First-principles data

ZrTiP2O in C2/m; PBEsol; theoretical E_gap: 0.00 eV
LuNbAl4 in F-43m; HSE06; theoretical E_gap: 0.00 eV
NaPt2Se3 in R-3m; HSE06; theoretical E_gap: 1.34 eV
Mg2Cd2ZnTe5 in R3m; HSE12; theoretical E_gap: 2.32 eV
Ag2PbBr4 in C2/m, (010) biaxial strain, ε = +0.75%; RS-DDH; theoretical E_gap: 4.08 eV
Ag2Al in P21/m; HISS; theoretical E_gap: 0.00 eV
TiRe3S6Te2 in P3m1; HSE06+D3(BJ); theoretical E_gap: 0.00 eV
Au2Ga2Sn in P-3m1; HSE06; theoretical E_gap: 0.00 eV
zinc-blende MgS; HSE06; theoretical E_gap: 4.52 eV
AlB2N3 in Cm, under an applied pressure of 7.5 GPa; RS-DDH; theoretical E_gap: 4.31 eV
ZrS2 in Fd-3m; CAM-B3LYP; theoretical E_gap: 3.87 eV; vs measured: ZrS2 (P-3m1): band gap = 1.82 eV
Pb2CdSe3 in C2/m; LDA (remark: doubtful: the gap is so narrow that the bands may be crossed or inverted); theoretical E_gap: 0.10 eV
In4GaP4As in I-4m2, under an applied pressure of 2 GPa; DSH; theoretical E_gap: 1.49 eV
Ca4AuCu in I422, +2% biaxial strain in the (001) plane; LDA; theoretical E_gap: 0.00 eV
CaLaZn3In in P3m1; HSE06; theoretical E_gap: 0.00 eV
WPtCu in I4mm; HSE06; theoretical E_gap: 0.00 eV